Computed values

HSE06@PBE gives the (11-20) surface of A-type Y2O3 (P-3m1) (3.6 Å film) a calculated minimum direct band gap of 4.556 eV. In experiments on bulk Y2O3 (Ia-3), the band gap is 5.7 eV.
DFT (r2SCAN) gives the (010) monoclinic Pb4SSeTe2 surface (#12) (8.8 Å film) an electron affinity (EA) of 3.6 eV.
DFT (PBEsol) predicts that the (010) marcasite-type osmium diphosphide surface (#58) (5.9 Å film) has a surface energy σ of 2.1 J m-2.
DFT (PBE) predicts that a H_i⁰ center in hexagonal BiAgBa (#194) (24-atom cell) (remark: doubtful) has a total spin magnetic moment of the cell of 0.090 Bohr magnetons and a maximum local spin moment of 0.018 Bohr magnetons.
PW91 predicts that a nanosheet of GeBiSbTeSe3 (remark: doubtful: it includes the strain energy of another functional's geometry) has an alloy formation energy referenced to the corresponding GeBiSbTe4 and GeBiSbSe4 sheets of 8.724 meV per atom.
DFT (r2SCAN) predicts that a nanosheet of rhombohedral TiSSe (#160) (3 layers) (remark: doubtful: the smearing may have much effect on the result) has an electron affinity (EA) of 6.0 eV.
DFT (LDA) gives the (100) orthorhombic La4N2S3 surface (#58) (13.6 Å film) (remark: doubtful: the cells may differ in a second way, such as a distortion that only some of them made, so their differences needn't come from the stated change) an E_vac − E_VBM of 3.3 eV.
WC predicts that hcp titanium has a mean density of states in a window of roughly ±0.4 eV centred on EF of 1.248 states/eV per atom.